| Compound | Method | E_ads(C) from an ML potential on its own relaxed geometry without DFT relaxation [eV] | E_ads of CH₃ (MLIP energy and geometry, no DFT relaxation) [eV] | MLIP adsorption energy of C relative to that of CH₃ (MLIP-relaxed structure, no DFT relaxation) [eV] |
|---|---|---|---|---|
| orthorhombic Co₂P (1 0 1) | learned potential, on a structure that it relaxed and DFT didn't | 2.11 | 0.19 | 1.92 |